{"compound": "CoNiGe2Si2", "space_group": "R3m", "system": "+3% biaxial strain in the (0001) plane", "method": "rMS-RPBEl", "average DOS within approximately ±0.2 eV of the Fermi level [states/eV per atom]": 0.237}
{"compound": "Al4P3Bi", "space_group": "I-42m", "system": "on the lattice of Ga4P3Bi", "method": "HSE06 hybrid DFT", "calculated E_g (direct) [eV]": 1.642}
{"compound": "ZrMoSi2C4", "space_group": "P3m1", "method": "r2SCAN+SOC", "formation enthalpy [eV/atom]": 0.10}
{"compound": "LaPd2Sb", "space_group": "No. 225", "method": "MACE-MPA-0 (machine-learned potential)", "elastic constant C11 [GPa]": 105.2, "elastic constant C12 [GPa]": 77.48, "elastic constant C44 [GPa]": -121.2}
{"compound": "Ti3Fe4Ga", "space_group": "No. 123", "method": "GGA-PBEsol", "remark": "doubtful: two programs disagree under PBEsol", "index of refraction at 589 nm": 4.721, "k (589 nm)": 3.957, "k (193 nm)": 2.377}
{"compound": "Ca2Pd2TeSeO12", "space_group": "No. 5", "method": "HSE06 hybrid DFT", "electron effective mass [m₀]": 2.60}
{"compound": "GaAl3BN5", "space_group": "No. 8", "method": "HSE06 hybrid DFT", "calculated energy gap [eV]": 4.27}
{"compound": "YRh4Si6", "space_group": "No. 121", "method": "r2SCAN meta-GGA", "formation enthalpy [eV/atom]": -0.74}
{"compound": "YZrN2", "space_group": "P4/mmm", "method": "HSE06 hybrid DFT", "average DOS within approximately ±0.2 eV of the Fermi level [states/eV per atom]": 0.174, "mean carrier speed at the Fermi energy [10⁵ m/s]": 10.93}
{"compound": "V3Mo4", "space_group": "I4/mmm", "method": "DFT-LDA", "remark": "doubtful: it includes the strain energy of another functional's geometry", "formation enthalpy [eV/atom]": -0.11}
{"compound": "Cs2NaNbOF5", "space_group": "No. 107", "system": "+1% uniaxial strain parallel to [110]", "method": "r2SCAN meta-GGA", "average Poisson strain [%]": -0.297}
{"compound": "AlGaTeSSe", "space_group": "No. 7", "system": "[100]–[010] shear strain: +3.38%", "method": "GGA-PBEsol", "electron effective mass [m₀]": 0.79}